First-principles data

| Formula | Space group | Case | Functional | Result |
|---|---|---|---|---|
| NbTa2VC4 | Pmm2 | -2.25% uniaxial deformation along [100] | DFT (r2SCAN) | d_max from C to its first coordination shell 2.235 Å; mean strain normal to the load axis 0.549 % |
| Ta2W3CN4 | Amm2 | - | DFT (PBEsol) | d_max from C to its first coordination shell 2.224 Å |
| SnSi6C3 | Cm | at a pressure of 9 GPa | DFT (PBEsol) | d_max from C to its first coordination shell 1.894 Å; relative change in volume ΔV/V0 -5.878 % |
| Li4C2PN3 | Amm2 | - | DFT (PBEsol) | d_max from C to its first coordination shell 1.244 Å |